At the r²SCAN-D4/SMD//B3LYP-D4 level, HF2⁻ attack on a Si(OSiH3)(OH)2-OSiH3 cluster representing SiO2 with Si–O bond rupture in aqueous medium (extra explicit waters: 4, etchant: 1 M, mechanism: associative) (remark: this method missed its lab check) shows a Gibbs energy of the product complex relative to the separated reactants (25 °C) of 6.8 kJ/mol.
According to ωB97M-V/SMD//B3LYP-D4, the wet-etch step in which HF in water breaks the Ge-Si bond of the SiGe cluster model Ge(SiH3)(OH)2-SiH3 (extra explicit waters: 6, etchant: 1 M, mechanism: associative) (remark: this method missed its lab check) has a Gibbs energy of the product complex relative to the separated reactants (25 °C) of -17.7 kJ/mol.
According to PBE0-D3(BJ)/SMD//B3LYP-D4, Si-Si cleavage by HF2⁻(aq) in silicon modeled as the SiF3-SiF3 cluster (extra explicit waters: 3, etchant: 1 M, mechanism: associative) (remark: this method missed its lab check) has a Gibbs energy of the product complex relative to the separated reactants (25 °C) of -162.4 kJ/mol.
According to ωB97M-V/C-PCM//B3LYP-D4, H2F3⁻ attack on a Si(OSiH3)3-OSiH3 cluster representing SiO2 with Si–O bond rupture in aqueous medium (extra explicit waters: 3, etchant: 1 M, mechanism: associative) (remark: this method missed its lab check) has a Gibbs energy of the product complex relative to the separated reactants (25 °C) of 46.3 kJ/mol.
At the LC-ωPBE-D3(BJ)/SMD//B3LYP-D4 level, aqueous OH⁻ cleavage of the Si-Sb bond of the SiF3-SbH2 cluster, a model of antimony-doped silicon (extra explicit waters: 3, etchant: 1 M, mechanism: associative) (remark: this method missed its lab check) shows a Gibbs energy of the product complex relative to the separated reactants (25 °C) of -142.9 kJ/mol.
According to PBE0-D3(BJ)/SMD//B3LYP-D4, the aqueous-phase hydrolysis of the Si-O linkage by water in the SiF3-OSi(OH)3 cluster representing SiO2 (no extra explicit waters, [etchant] = 1 mol/L, by an associative mechanism) (remark: this method missed its lab check) has a Gibbs energy of the product complex relative to the separated reactants (25 °C) of 19.8 kJ/mol.
At the ωB97M-V/C-PCM//B3LYP-D4 level, the aqueous cleavage of the Si-Si bond of SiF2-Si on an edge of a ten-atom cage cut from silicon and capped with H, as on a (100) face (a cluster model of silicon) by F⁻ with NH4⁺ (3 further explicit waters, etchant at 1 mol/L, its parts already together, associative path) (remark: this method missed its lab check) shows a Gibbs energy of the product complex relative to the separated reactants (25 °C) of -109.3 kJ/mol.
At the ωB97M-V/SMD//B3LYP-D4 level, the wet-etch step in which H3PO4 in water breaks the Al-P bond of the AlP cluster model AlCl2(H2O)-PH2 (extra explicit waters: 3, etchant: 1 M, path: new group binds to the metal first) (remark: this method missed its lab check; includes the metal's uptake of water; the metal may hold too few waters) shows a Gibbs energy of the product complex relative to the separated reactants (25 °C) of -119.2 kJ/mol.